DFT results

Calculations on 2H-MoS2 with r2SCAN+D4 yield a density of 4.88 g/cm³ and a ΔE vs. competing phases of -256 meV per atom. Experimentally, it has a density of 5060 kg/m³, or 5.06 g/cm³ (hexagonal, 298 K).
Calculations on Zn2AlSiP4 in #121 with GGA-PBEsol yield a smallest principal value of the phonon-limited resistivity tensor at 300 K of 35.88 μΩ-cm, a resistivity anisotropy ρ_max/ρ_min of 1.51, an electron-phonon resistivity at 77 K in the Ziman approximation of 6.08 μΩ-cm, a temperature coefficient of the phonon-limited resistivity at 300 K of 0.38 % per K, a Drude relaxation time at 300 K of 11.5 fs and an unscreened plasma energy ħω_p calculated with the PBEsol functional of 3.25 eV.
With r2SCAN+rVV10, we obtain for NaAlS2 in #9 an atomic volume of 21.1 A^3/atom.
Calculations on Cd3SCl4 in P3m1 with the Bethe-Salpeter equation (on r2SCAN's bands) yield a BSE binding energy of the lowest singlet exciton of 0.342 eV, a first bright exciton energy above S_1 of 0.000 meV and a total oscillator strength f_tot of the first bright exciton of 0.52 per nm³.
With HSE, we obtain for Pr2ScIrO6 in P21/c (remark: 4f levels left out) a theoretical band gap of 3.63 eV.
Calculations on Ba5O4(O2) in #107 with r2SCAN, of the electrons alone, at long wavelengths yield a refractive index of 1.950 and an optical birefringence of 0.051.
Calculations on vacancy-ordered double perovskite Cs2PdBr6 in #225 with r²SCAN yield a formation enthalpy of -1.19 eV per atom.
Calculations on BaMgAs2O7 in #14 (gap: G0W0, wavelength: 205, thickness: 500) with r2SCAN+rVV10 with independent particles and G0W0's gap, at 205 nm yield a n at 205 nm (for ħω < direct E_g) of 1.80 and a Δn at 205 nm (for hν < direct E_g) of 0.011.
With r²SCAN, we obtain for HgZnI4 in #11 an electron density-of-states effective mass of 0.27 m₀, a lightest principal electron mass of 0.24 m₀, a largest principal value of the conduction-band effective mass tensor of 0.35 m₀, a vertical energy gap from the conduction band edge to the next band up of 0.66 eV, a density of states effective mass of holes m_dh of 2.10 m₀ and a hole effective mass in the lightest direction of 0.64 m₀.
With r2SCAN+rVV10, we obtain for Y3TiBi5 in #193 a net spin moment of 0.00 μB/atom.
Calculations on LuIn2 in #191 with r²SCAN yield a formation enthalpy of -0.41 eV per atom.
With r2SCAN+rVV10, we obtain for Ba2CdI3Br3 in #157 a theoretical band gap of 2.41 eV.
Calculations on RbTaO3 in Pm-3m with r²SCAN yield a m_e* of 0.46 m₀.
With r²SCAN, we obtain for Ba2Mg in #140 a density of 3.12 g/cm³, a cohesion energy of 1.91 eV per atom and a density of states at the Fermi energy of 1.063 per eV per atom.
Calculations on Mo2MnRh3 in #123 with r²SCAN yield a current spin polarization P (majority minus minority) of 0.0 %, a ħω_p (minimum over directions) of 4.12 eV, a maximum plasma frequency over all directions of 6.01 eV, a ρλ of 9.1 10⁻¹⁶ Ω m², a ρλ figure of merit along the optimum axis of 7.8 10⁻¹⁶ Ω m² and a (ρλ)_max (worst axis) of 13.9 10⁻¹⁶ Ω m².
Calculations on Sb2Te3 in #12 with optB86b-vdW yield a net spin moment of 0.00 μB/atom.